DFT results

DFT (PBE) gives Ga2AsBi (P-4m2, No. 115) (remark: without LO-TO splitting) an ω_max(Γ) of 197 cm⁻¹.
r2SCAN meta-GGA predicts that ordered TiSi0.5Ge0.5 (P-6m2, No. 187) (-2.4% biaxial strain in the (0001) plane) has a mean Fermi velocity ⟨v_F⟩ of 3.730 10⁵ m/s, a strain energy of 9.337 meV/atom and an average in-plane normal stress (+ tensile, − compressive) of -3.432 GPa.